crystal & symmetry & system & functional & remark & result \\
\hline
RuIrO4 & Cmmm & - & CHGNet 0.3.0 (machine-learned potential) & without LO-TO splitting & maximum zone-center phonon frequency (no LO-TO splitting) 601 1/cm \\
InAl4P4Sb & R3m & - & hybrid DFT (HSE06) & doubtful: it includes the strain energy of another functional's geometry & heat of formation -0.52 eV/atom \\
ScInN2 & R3m & - & PET-MAD-S 1.6+D3(BJ) (machine-learned potential) & - & heat of formation -1.03 eV/atom \\
CaRhO6I & P312 & - & MACE-MPA-0+D3(BJ) (machine-learned potential) & - & C44 42.48 GPa; Poisson's ratio (Voigt–Reuss–Hill average) 0.281; longitudinal sound speed in the polycrystalline material 5.522 km/s; transverse sound velocity v_t of the polycrystalline aggregate 3.050 km/s; Debye temperature (elastic) 428.0 K \\
ZrPtS4 & C2/m & - & r²SCAN+D3(BJ) & - & mean atomic volume 20.6 Å³/atom \\
Ti2FeCoAl8 & I4/mmm & - & r²SCAN+SOC & - & calculated VBM–CBM gap 0.00 eV \\
TaCo2Al & Fm-3m & - & MACE-MPA-0 (machine-learned potential) & - & heat of formation -0.47 eV/atom \\
K2MoO2S2 & C2/c & - & HSE12s & - & mean atomic volume 24.2 Å³/atom \\
strontium nitride hydride (Sr2NH) & P-3m1 & lattice parameters set to Ba2NH values & PBEsol+SOC & - & calculated smallest direct gap 1.777 eV \\
ZrTiVS6 & P3m1 & - & PBEsol+DMFT & - & maximum PM-phase persistent d-shell moment 0.849 μ_B; largest unscreened (instantaneous) d-shell local moment 1.901 μ_B; quasi-particle mass in units of the bare band mass 1.717 \\
NaH2N & P-421m & - & DFT (LDA) & - & calculated VBM–CBM gap 2.76 eV \\
CoNi2In3 & P4/mmm & - & DFT-PBEsol & - & DOS within ~0.2 eV of E_F 0.547 states/eV per atom; spin polarisation in the vicinity of the Fermi level 0.58 %; Voigt–Reuss–Hill shear modulus 50.65 GPa; Hill Young's modulus E_H 135.8 GPa; C11 179.3 GPa; C12 119.5 GPa \\
Au2CuZn & P4/mmm & - & SOGGA & doubtful & average v_F 11.45 10⁵ m/s \\
Ca2Cu2Sn & Cmmm & - & DFT (LDA) & doubtful: it relaxed to a cell whose proportions differ from the given one's by over 8% & mean atomic volume 21.0 Å³/atom \\
SnGe3Te4 & P3m1 & - & DFT (r2SCAN) & doubtful: it includes the strain energy of another functional's geometry & alloy formation enthalpy from the P3m1 parent compounds GeTe and SnTe 6.618 meV atom⁻¹ \\
TlCdAsCl6 & P312 & - & MACE-MPA-0 (machine-learned potential) & - & Voigt–Reuss–Hill shear modulus 5.53 GPa; Hill Young's modulus E_H 14.81 GPa; C11 31.02 GPa; C12 15.75 GPa; C13 10.10 GPa; C33 15.63 GPa \\
TiRu2Ge & Fm-3m & applied [110]–[001] shear of +5.4% & LAK & - & DOS within ~0.2 eV of E_F 0.024 states/eV per atom \\
Sc2Al3Ge & R-3m & - & OFR2 & - & mean atomic volume 17.4 Å³/atom \\
CaBi2O6 & P-31m & - & WC & doubtful: it includes the strain energy of another functional's geometry & heat of formation -1.39 eV/atom \\
yttrium arsenate (YAsO4) & I41/a & lattice parameters set to ScAsO4 values & evGW@r²SCAN & - & calculated smallest direct gap 8.649 eV \\
ZnCd3Te3S & Cm & - & DFT-PBEsol & - & transverse sound velocity v_t of the polycrystalline aggregate 1.730 km/s; Debye temperature (elastic) 186.3 K \\
Pt5Ag3 & R-3m & - & optB88-vdW & - & heat of formation -0.03 eV/atom \\
Ti2RuCu & P4/mmm & - & hybrid DFT (HSE06) & - & heat of formation -0.45 eV/atom \\
ZrCrN & P4/nmm & - & DFT-PBEsol & - & DOS within ~0.2 eV of E_F 0.576 states/eV per atom \\
Y2C3N6 & C2/m & -2.4% biaxial strain in the (001) plane & DFT (r2SCAN) & without LO-TO splitting & maximum zone-center phonon frequency (no LO-TO splitting) 2123 1/cm \\
CdZn3S2Se2 & Amm2 & - & PET-OMat-S (machine-learned potential) & - & lowest zone-center optical phonon frequency (negative if imaginary) 43.21 1/cm \\
YScS3 & C2/m & - & optPBE-vdW & - & mean atomic volume 24.0 Å³/atom \\
Rb2SF4Br2 & I4/mmm & lattice parameters set to Rb2SeF4Br2 values & hybrid DFT (HSE06) & - & calculated VBM–CBM gap 2.15 eV \\
CdSc2O4 & Fd-3m & - & MACE-MPA-0+D3(BJ) (machine-learned potential) & - & Voigt–Reuss–Hill shear modulus 50.91 GPa; Hill Young's modulus E_H 136.6 GPa; C11 182.1 GPa; C12 125.0 GPa; C44 74.92 GPa; ω_max(Γ) of the simulation cell 622.4 1/cm \\
Si3Ge2Sn & P3m1 & uniaxial [0001] strain of -2.4% & DFT-PBEsol & - & DOS within ~0.2 eV of E_F 0.094 states/eV per atom; E_strain 6.014 meV atom⁻¹; applied uniaxial stress (σ > 0 for tension) -3.445 GPa \\
Cd2Be2STe3 & P3m1 & - & AM05 & - & electron band mass 0.16 mₑ \\
Pt2NiSi6 & P-3m1 & - & rSCAN & - & calculated VBM–CBM gap 0.00 eV \\